First-principles data

Q: What does TASK on r2SCAN geometries give for Ti-doped α-Ga2O3 (R-3c) with 3.12% of the Ga sites substituted (1.3×10²¹ cm⁻³) (periodic charge-neutral dopants, lattice of the undoped crystal from r2SCAN, site point group 1, no spin-orbit coupling) (remark: not checked against measurements; another form is close in energy, and other methods may prefer it)?
A: The mean energy of the third-lowest minority-spin Ti d level in the conduction band (above the valence band edge) is 7.97 eV, the bottom of the third-lowest minority-spin Ti d level in the conduction band (above the valence band edge) is 7.73 eV, the top of the third-lowest minority-spin Ti d level in the conduction band (above the valence band edge) is 8.17 eV, the filling of the third-lowest minority-spin Ti d level in the conduction band is 0.0 % and the share on Ti of the third-lowest minority-spin Ti d level in the conduction band is 41 %.